Calculated properties

crystal & symmetry & system & method & remark & result \\
\hline
first intermediate in the aqueous cleavage of the Si-O bond of Si(OH)3-OSi(CH3)3 (a cluster model of a silylated oxide or low-k film) by water & - & 3 further explicit waters, in pure water, associative path; at this point: adduct & B3LYP-D4/C-PCM & - & Si–O distance to the leaving group 1.730 Å \\
clean (001)-oriented C54 TiSi$_{2}$ surface & - & surface Si atom (bonded to H, Si and 4 Ti; level with the adsorbate-free surface's top heavy atom) beside reacted H2Se (split into HSe (on Si and Ti) and H (on Si and Ti)), adsorption density 0.64 nm⁻² & RPBE ΔSCF on r2SCAN+rVV10 geometries & its lab check passed, but had no case like this; the thin slab distorts; the surface is metastable, as it has a lower form; other products may be lower & Si 2p3/2 binding energy (referenced to the Fermi level, calibrated to one measured line) 99.56 eV; Si 2p3/2 CLS relative to the substrate component 0.48 eV \\
hexagonal InN (P63mc) with S substituting for 6.25% of the N atoms (2.0×10²¹ cm⁻³) & - & periodically doped with neutral impurities, r2SCAN cell parameters from before doping, excluding SOC & HSE06 on r2SCAN geometries & not checked against measurements & free-electron count per dopant 1; computed E$_{C}$ − E$_{V}$ of the undoped host 0.668 eV \\
aqueous cleavage of the Si-O bond of Si(OH)3-OGe(OH)3 (a cluster model of SiGe's oxide) by F⁻ with NH4⁺ & - & explicit solvation by 3 extra waters, 1 molar etchant in preassociated form, associative channel & r2SCAN-D4/SMD//B3LYP-D4 & this method missed its lab check; the change with temperature is unreliable & common logarithm of the transition-state theory (TST) rate per bond per second with 1 molar pre-associated etchant at 80 °C 6.3 \\
cod adsorbed on Ir(100) & - & cod: 1,5-cyclooctadiene & r2SCAN+rVV10//rev-vdW-DF2 & the same calculation in rev-vdW-DF2 missed its lab check & surface binding energy of the adsorbate, E$_{b}$ (negative if bound) -3.30 eV; ΔE$_{f}$ [CH$_{4}$(g)/H$_{2}$(g) reference] 5.91 eV \\
polar orthorhombic HfO$_{2}$ & Pca2$_{1}$ & Al–vacancy defect pair (Al$_{\mathrm{Hf}}$–v$_{\mathrm{O}}$), charge 0, spin 1/2, on the O site with 4 Hf at a mean 2.18 Å, about C1 symmetry, nucleus: Hf with 6 O at 2.03 to 2.22 Å, 3.5 Å from the atom with the most spin & DD-PBE0 on HSE06 geometries & the electron may be partly the host's own & spin density integrated over the atom's Voronoi cell 0.212 electrons \\
Pb$_{2}$ZrTiO$_{6}$ & R3m & Pd-for-Ti substitution & r2SCAN with HSE06 band edges & less sure for a partly filled d or f shell; the host's gap is unsure & (2-/4-) level relative to the valence band maximum 2.50 eV; (2-/4-) level's depth below the conduction band minimum 1.37 eV \\
complex formation step NH$_{2}$OH + [Bi(NH$_{2}$OH)(H$_{2}$O)$_{7}$]³⁺ ⇌ [Bi(NH$_{2}$OH)$_{2}$(H$_{2}$O)$_{6}$]³⁺ + H$_{2}$O in aqueous medium & - & ligand, in any protonation state: hydroxylamine & PBE0-D3(BJ)/SMD//B3LYP-D4 with no outer waters & the same calculation in ωB97M-V/SMD missed its lab check; the method's mean absolute error on like measurements is 10.0 log units & base-10 logarithm of the binding constant K at 25 °C 3.5 \\
Si-O bond breaking by H2O, with assistance from H$_{3}$PO$_{4}$, in the water-solvated Si(OH)$_{3}$-OSi(OH)$_{2}$F cluster model of SiO$_{2}$ & - & 3 extra explicit H2O, [etchant] = 1 M, associative pathway & r2SCAN-D4/SMD//B3LYP-D4 & this method missed its lab check & relative Gibbs energy of the pre-reactive complex (25 °C, separated reactants as zero) -6.6 kJ/mol; G(TS1) − G(separated reactants) for Si–O formation at 25 °C 53.2 kJ/mol; free energy ΔG of the reaction intermediate referenced to infinitely separated reactants (adduct, 25 °C) 47.7 kJ/mol; free energy of the second transition state (Si–O bond breaking and 2 hydrogen transfers) with respect to the isolated reactants at 25 °C 53.1 kJ/mol; relative Gibbs energy of the post-reaction complex (25 °C, separated reactants as zero) 11.2 kJ/mol \\
ordered Ga$_{0.875}$Al$_{0.125}$As & F-43m & Pt-for-Ga substitution, chemically ordered alloy, 4a site, 4 As neighbors, mean bond length 2.46 Å, elemental reservoirs & DFT-HSE06 & a hybrid suits this metal reservoir poorly; not checked against measurements & formation energy (E$_{F}$ = E$_{g}$/2) 1.91 eV; stable charge state q at midgap E$_{F}$ 0.00 e; formation energy at the VBM for charge state +1 1.59 eV; formation energy at the VBM for charge state 0 1.91 eV; formation energy at the VBM for charge state -1 2.69 eV; formation energy at the VBM for charge state -2 3.94 eV \\
amorphous phase of In-Ga-Zn-O with 5:1:6 cation stoichiometry & - & O atom (bonded to 2 In and 2 Zn; 3.40 Å from the defect) at interstitial H (charge -1; as a hydroxyl; nearest metals Zn at 2.3 Å, In at 2.5 Å, Ga at 2.8 Å, In at 3.0 Å and Zn at 3.2 Å) & DFT-r2SCAN & such values missed their lab check; a learned potential made the glass; it may ionize in a larger cell; metals trap two of the electrons, and in HSE06 such forms are almost never as stable as charge +1; includes a lasting rearrangement of the glass & ¹⁷O NMR quadrupolar coupling parameter C_Q -3.05 MHz; quadrupolar asymmetry 0.84 \\
rutile SnO$_{2}$ & - & Ta–vacancy defect pair (Ta$_{\mathrm{Sn}}$–v$_{\mathrm{Sn}}$), charge -2, spin 1/2, about C1 symmetry, nucleus: Sn with 6 O at 1.93 to 2.12 Å, 2.1 Å from the atom with the most spin & DFT-HSE06 & the isotropic part lacks core polarization & ¹¹⁹Sn isotropic hyperfine parameter 153 MHz; axial component b of the tin-119 hyperfine tensor (A∥ = A$_{iso}$ + 2b) 6.16 MHz \\
zinc-blende InP & F-43m & Cd on In's site next to P on In's site, charge +1, Cs symmetry & PBEsol at r2SCAN's lattice & further local modes may be missing & interatomic distance d_P–P from the defect P, averaged over 4 adjacent P atoms (single-k-point calculation, 64-site supercell) 2.268 Å \\
Si2N2O & Cmc21 & interstitial Sb, in the lowest form on its migration path & DFT-HSE06 & a rival form or path lies close; not checked against measurements & defect relaxation volume in charge state -1 at E$_{F}$ = E$_{VBM}$ 18.7 Å³; relaxation volume in charge state -1 with the Fermi level at the conduction band minimum 9.5 Å³ \\
β-Si$_{3}$N$_{4}$(0001) with 6.0 NH$_{2}$/nm² and 6.0 NH/nm² & - & band of the antisymmetric Si-N stretch of N bonded to Hf and two Si (one mode per cell) at the reacting site before the step N-H* + N-Hf(NH2)3* → (N)2Hf(NH2)2* + NH3 (earlier: HfCl4 binds at N-H and loses Cl as HCl, then NH3 replaces the grafted group's Cl with NH2, releasing HCl (three times)), 1.5 nm² supercell & r2SCAN+rVV10 & - & mean bond distance of the stretching bonds 1.696 Å; bond-parallel Cartesian force constant k$_{∥}$ between the two bonded atoms 20.7 eV/Å²; portion of the band attributable to the stated motion 66 % \\
substitutionally Zr-doped MgZnO$_{2}$ (Pmc21, 6.25% of Zn sites, 1.3×10²¹ cm⁻³) & - & ordered alloy, neutral dopants in a periodic supercell, undoped r2SCAN lattice parameters, without SOC & HSE06 on r2SCAN geometries & not checked against measurements; the conduction band edge is ill-defined & doping-induced energy shift of the bottom level of the split CB edge manifold -0.764 eV; fraction of conduction-band-edge spectral weight in the lowest of the split levels 58 %; change in energy on doping of the second-lowest level arising from the conduction band edge splitting 0.904 eV; unfolded spectral weight of the second-lowest component of the split conduction band minimum 36 % \\